First-principles data

[r2SCAN on r2SCAN+rVV10 geometries] a-HfO2 functionalized with OH at 6.7 groups/nm², O atom (bonded to C and Ti, and to Hf of the surface; one of 3 alike) of intact adsorbed Ti(OMe)4, adsorbed at a surface density of 0.84 × 10¹⁴ per cm² (remark: one small patch, and a learned potential made the glass; a bond of the surface opens): Bader atomic charge q(O) in the electronic ground state = -1.19 e, QTAIM charge of O in the presence of the core hole, including the hole's charge = -0.72 e, extra electrons in the adsorbate's Bader volumes with the core hole relative to the ground state (overestimate of charge transfer) = 0.22, spread of the O 1s initial-state shifts across like atoms (highest minus lowest) = 0.29 eV